Relaxed structures from a DFT study of these cases:
- the reaction La(NH2)* + F* + NH3(g) → La(NH2)2* + HF(g) at a top La atom (originally bonded to 9 F) on LaF3(0001)
- the reaction La(NH2)2* + F* → La vacancy + LaF(NH2)2(g) at a top La atom (originally bonded to 9 F) on LaF3(0001)
- the reaction La* + 3 F* → La vacancy + LaF3(g) at a top La atom (originally bonded to 9 F) on LaF3(0001)
- the reaction La* + 3 F* + 2 NH3(g) → La vacancy + LaF(NH2)2(g) + 2 HF(g) at a top La atom (originally bonded to 9 F) on LaF3(0001)
- the etch reaction LaF3(s) + 2 NH3(g) → LaF(NH2)2(g) + 2 HF(g) of bulk LaF3 (P-3c1)
- a top La atom (originally bonded to 9 F) carrying 1 NH2 (the surface has 1 F fewer) on LaF3(0001)
- a top La atom (originally bonded to 9 F) carrying 2 NH2 (the surface has 2 F fewer) on LaF3(0001)

They can include metastable forms and reference structures, such as a clean host or a free molecule. Learned potentials proposed many of the starting structures, and made any amorphous part.

A slab (79 F, 4 H, 27 La and 2 N atoms), relaxed in r2SCAN+rVV10 with the first 24 atoms held:
112
Lattice="12.3864 0 0 6.1932 10.727 0 0 0 30" pbc="T T F"
F 9.851 0.834 6.003
F 6.738 0.966 6.004
F 1.99 1.778 6.003
F 3.66 4.408 6.004
F 12.938 4.535 6
F 8.18 5.353 6.004
F 9.845 7.982 6
F 6.738 8.114 6.003
F 14.376 8.937 6
F 10.323 3.577 6.57
F 16.513 7.152 6.57
F 10.322 10.725 6.57
F 0 0 7.025
F 6.193 3.575 7.03
F 12.386 7.151 7.018
La 8.314 2.275 7.205
La 4.007 2.389 7.205
La 12.455 2.486 7.204
La 14.505 5.848 7.205
La 10.198 5.968 7.205
La 6.259 6.062 7.205
La 8.312 9.424 7.204
La 16.392 9.543 7.204
La 12.455 9.638 7.205
F 8.258 0 8.022
F 2.067 3.577 8.02
F 8.256 7.149 8.021
F 2.285 0.907 8.422
F 5.833 1.141 8.424
F 10.459 1.526 8.408
F 8.485 4.483 8.413
F 12.03 4.72 8.407
F 4.263 5.106 8.416
F 14.67 8.059 8.405
F 5.835 8.293 8.408
F 10.458 8.67 8.405
F 8.08 2.164 9.599
F 12.667 2.351 9.598
F 4.023 2.649 9.615
F 14.271 5.746 9.606
F 6.472 5.918 9.604
F 10.223 6.217 9.605
F 8.09 9.303 9.604
F 12.659 9.485 9.607
F 16.409 9.792 9.599
F 4.126 0.007 10.339
F 10.321 3.571 10.365
F 4.129 7.15 10.354
La 10.29 1.215 10.824
La 12.371 4.732 10.831
La 4.099 4.8 10.847
La 8.3 4.782 10.834
La 6.182 8.301 10.833
La 10.293 8.386 10.837
La 14.493 8.351 10.832
La 2.113 1.209 10.86
La 6.17 1.156 10.861
F 6.19 3.578 10.993
F 12.386 7.156 10.999
F 6.197 10.725 10.967
F 8.252 -0.001 11.274
F 14.451 3.58 11.288
F 8.258 7.154 11.282
F 12.136 2.462 12.035
F 8.452 2.559 12.037
F 16.57 9.259 12.045
F 4.178 2.065 12.076
F 10.374 5.681 12.054
F 5.919 6.055 12.054
F 14.674 6.149 12.057
F 8.494 9.748 12.055
F 12.087 9.664 12.059
F 10.27 0.923 13.248
F 6.455 8.44 13.249
F 14.239 8.545 13.247
F 6.45 1.289 13.348
F 1.853 1.37 13.342
F 4.084 4.482 13.279
F 12.676 4.848 13.253
F 8.019 4.936 13.26
F 10.267 8.047 13.259
F 10.323 3.597 13.608
F 4.125 7.147 13.661
F 10.32 10.716 13.759
La 8.392 2.451 14.424
La 12.27 2.477 14.421
La 16.498 9.414 14.447
La 4.114 2.25 14.536
La 10.305 5.857 14.464
La 6.084 6.016 14.46
La 14.569 5.99 14.461
La 8.35 9.549 14.476
La 12.306 9.578 14.482
F 12.357 0.016 14.813
F 12.401 7.119 14.832
F 8.291 0.02 14.942
F 6.218 3.57 14.885
F 14.425 3.574 14.986
F 8.237 7.117 14.956
F 10.346 1.841 15.668
F 8.803 4.44 15.674
F 11.83 4.48 15.667
F 4.145 5.376 15.696
F 14.953 8.024 15.666
F 5.659 8.058 15.667
F 10.342 8.866 15.702
N 2.585 0.769 16.028
N 5.642 0.804 16.034
H 1.787 1.195 16.498
H 6.437 1.24 16.499
H 3.13 0.402 16.805
H 5.111 0.421 16.813

A slab (79 F, 4 H, 27 La and 2 N atoms), relaxed in r2SCAN+rVV10 with the first 24 atoms held:
112
Lattice="12.3864 0 0 6.1932 10.727 0 0 0 30" pbc="T T F"
F 9.851 0.834 6.003
F 6.738 0.966 6.004
F 1.99 1.778 6.003
F 3.66 4.408 6.004
F 12.938 4.535 6
F 8.18 5.353 6.004
F 9.845 7.982 6
F 6.738 8.114 6.003
F 14.376 8.937 6
F 10.323 3.577 6.57
F 16.513 7.152 6.57
F 10.322 10.725 6.57
F 0 0 7.025
F 6.193 3.575 7.03
F 12.386 7.151 7.018
La 8.314 2.275 7.205
La 4.007 2.389 7.205
La 12.455 2.486 7.204
La 14.505 5.848 7.205
La 10.198 5.968 7.205
La 6.259 6.062 7.205
La 8.312 9.424 7.204
La 16.392 9.543 7.204
La 12.455 9.638 7.205
F 8.262 0.006 7.998
F 2.07 3.571 8.005
F 8.249 7.148 8.005
F 2.272 0.898 8.427
F 5.837 1.178 8.427
F 10.471 1.527 8.433
F 8.454 4.461 8.417
F 12.033 4.751 8.401
F 4.288 5.084 8.403
F 14.639 8.052 8.383
F 5.829 8.312 8.422
F 10.487 8.639 8.403
F 8.132 2.14 9.634
F 12.663 2.427 9.603
F 3.986 2.607 9.641
F 14.368 5.698 9.589
F 6.456 5.961 9.623
F 10.119 6.149 9.606
F 8.147 9.269 9.596
F 12.678 9.612 9.599
F 16.325 9.767 9.602
F 16.506 7.171 10.406
F 10.329 10.697 10.418
F 10.33 3.579 10.494
F 12.389 7.158 10.54
F 6.195 10.722 10.709
La 2.103 1.219 10.846
F 6.168 3.574 10.829
La 4.087 4.808 10.823
La 8.282 4.775 10.849
La 12.406 4.751 10.809
La 6.198 8.306 10.835
La 10.28 8.324 10.813
La 14.464 8.373 10.775
La 6.187 1.151 10.879
La 10.273 1.199 10.86
F 2.067 3.556 11.202
F 8.238 7.166 11.221
F 8.257 0.006 11.276
F 14.496 6.244 12.045
F 12.116 2.264 12.078
F 8.367 2.645 12.124
F 10.589 5.84 12.079
F 5.845 6.005 12.108
F 16.727 9.346 12.065
F 12.115 9.415 12.063
F 8.372 9.822 12.061
F 4.255 1.968 12.156
F 14.465 8.797 13.146
F 3.635 4.386 13.161
F 12.872 4.477 13.163
F 8.207 5.445 13.168
F 9.965 8.154 13.241
F 6.629 0.945 13.339
F 6.456 8.375 13.349
F 10.163 0.935 13.373
F 1.91 1.36 13.43
F 10.245 3.724 13.779
F 16.441 7.034 13.809
F 6.206 3.673 13.925
F 12.438 7.044 13.903
F 10.536 10.674 14.129
La 14.474 5.778 14.441
La 12.534 9.383 14.418
La 12.187 2.504 14.451
La 6.218 6.033 14.507
La 10.214 6.054 14.491
La 16.488 9.355 14.451
La 8.361 9.669 14.457
La 4.128 2.384 14.574
La 8.251 2.377 14.567
F 12.342 0.015 14.832
F 14.344 3.453 15.222
F 8.214 7.355 15.204
F 14.513 10.637 15.209
F 11.998 4.847 15.546
F 14.474 7.924 15.535
F 8.255 4.634 15.562
F 4.329 4.903 15.562
F 10.839 8.299 15.667
F 10.338 2.021 15.803
F 5.454 7.996 15.786
N 2.796 0.712 16.124
N 6.171 1.978 16.076
H 3.501 0.308 16.743
H 6.138 2.818 16.661
H 2.127 1.132 16.767
H 6.227 1.233 16.769

A slab (79 F, 4 H, 27 La and 2 N atoms), relaxed in r2SCAN+rVV10 with the first 24 atoms held:
112
Lattice="12.3864 0 0 6.1932 10.727 0 0 0 30" pbc="T T F"
F 9.851 0.834 6.003
F 6.738 0.966 6.004
F 1.99 1.778 6.003
F 3.66 4.408 6.004
F 12.938 4.535 6
F 8.18 5.353 6.004
F 9.845 7.982 6
F 6.738 8.114 6.003
F 14.376 8.937 6
F 10.323 3.577 6.57
F 16.513 7.152 6.57
F 10.322 10.725 6.57
F 0 0 7.025
F 6.193 3.575 7.03
F 12.386 7.151 7.018
La 8.314 2.275 7.205
La 4.007 2.389 7.205
La 12.455 2.486 7.204
La 14.505 5.848 7.205
La 10.198 5.968 7.205
La 6.259 6.062 7.205
La 8.312 9.424 7.204
La 16.392 9.543 7.204
La 12.455 9.638 7.205
F 8.261 0.006 7.998
F 2.07 3.571 8.004
F 8.25 7.149 8.004
F 2.271 0.897 8.429
F 5.837 1.179 8.427
F 10.471 1.527 8.434
F 8.454 4.461 8.417
F 12.034 4.752 8.401
F 4.289 5.084 8.403
F 14.638 8.051 8.383
F 5.828 8.313 8.423
F 10.488 8.639 8.403
F 8.133 2.14 9.634
F 12.663 2.43 9.603
F 3.985 2.608 9.639
F 14.37 5.697 9.59
F 6.456 5.961 9.622
F 10.118 6.147 9.606
F 8.149 9.267 9.596
F 12.677 9.614 9.599
F 16.323 9.766 9.603
F 16.505 7.171 10.411
F 10.328 10.697 10.423
F 10.33 3.578 10.496
F 12.388 7.157 10.531
F 6.195 10.723 10.701
La 2.103 1.218 10.847
F 6.169 3.573 10.825
La 4.088 4.806 10.822
La 8.281 4.774 10.849
La 12.407 4.751 10.809
La 6.199 8.307 10.836
La 10.28 8.323 10.812
La 14.462 8.372 10.775
La 6.187 1.151 10.877
La 10.273 1.198 10.861
F 2.067 3.556 11.205
F 8.238 7.165 11.222
F 8.257 0.006 11.277
F 14.488 6.245 12.046
F 12.119 2.26 12.078
F 8.366 2.645 12.124
F 10.592 5.841 12.08
F 5.848 6.001 12.107
F 12.118 9.407 12.062
F 16.731 9.35 12.066
F 8.364 9.821 12.062
F 4.256 1.974 12.152
F 14.465 8.798 13.146
F 3.636 4.388 13.161
F 12.87 4.476 13.164
F 8.208 5.442 13.167
F 9.961 8.151 13.236
F 6.628 0.944 13.337
F 10.163 0.937 13.374
F 1.913 1.361 13.431
F 6.456 8.371 13.35
F 10.246 3.723 13.777
F 16.44 7.036 13.803
F 6.206 3.674 13.928
F 12.436 7.046 13.913
F 10.534 10.676 14.115
La 14.475 5.779 14.441
La 12.533 9.386 14.417
La 12.187 2.504 14.451
La 6.215 6.034 14.505
La 10.212 6.052 14.49
La 16.489 9.355 14.451
La 8.365 9.665 14.458
La 4.127 2.382 14.57
La 8.251 2.378 14.567
F 12.344 0.014 14.834
F 14.346 3.453 15.221
F 8.211 7.352 15.204
F 14.513 10.639 15.207
F 11.996 4.844 15.547
F 14.477 7.926 15.534
F 8.26 4.633 15.562
F 4.325 4.91 15.562
F 10.824 8.313 15.659
F 10.338 2.023 15.803
F 5.449 7.992 15.786
N 2.802 0.71 16.123
N 6.171 1.973 16.074
H 3.505 0.308 16.745
H 6.135 2.812 16.66
H 2.131 1.132 16.763
H 6.229 1.228 16.767

A molecule (1 F, 4 H, 1 La and 2 N atoms), relaxed in r2SCAN+rVV10:
8
pbc="F F F"
La 0.511 -0.615 0.236
F 1.865 -1.578 1.564
N 1.22 1.097 -1.087
H 0.632 1.735 -1.615
H 2.171 1.424 -1.23
N -1.731 -0.693 0.63
H -2.443 -0.129 0.174
H -2.225 -1.241 1.328
